First-principles data

- hydroxylated α-cristobalite SiO₂(101) (4.9 OH/nm², single silanols), etch step (*O)2SiF2 + CH2F2(g) → (*O)SiF3 + *OCH2F (CH2F2 breaking the Si-O back bond; once the site has reacted with 1 HF), 1.63 nm² cell: r2SCAN+rVV10 Δμ_⊥ per cell (initial surface → adsorbed products, outward positive) 0.02 e Å
- H-terminated Si(111) (one H per surface Si atom), etch step (*Si)GeCl3 + H2O(g) → *SiH + GeCl3(OH)(g) (H2O breaking the last Ge-Si back bond), 1.15 nm² cell: r2SCAN+rVV10 μ_⊥(TS) − μ_⊥(initial surface) per cell, positive toward the vacuum 0.49 e Å, Hirshfeld atomic charge q(Si) of the reacting atom at the TS -0.06 e, Hirshfeld atomic charge q(Ge) of the reacting atom at the TS 0.44 e, Hirshfeld atomic charge q(O) of the reacting atom at the TS -0.16 e, Hirshfeld atomic charge q(H) of the reacting atom at the TS 0.05 e, outward surface dipole change per cell from before to after the step, with any gas-phase product removed 0.42 e Å
- (100)-oriented germanium with a bare surface of tilted dimers in p(2×2) periodicity, etch step XeF2(g) → 2 F (each on 1 Ge) + Xe (near the surface, with no covalent bond to it) (XeF2 breaking its Xe-F bond), 1.28 nm² cell: r2SCAN+rVV10 Δμ_⊥ per cell (initial surface → adsorbed products, outward positive) -0.29 e Å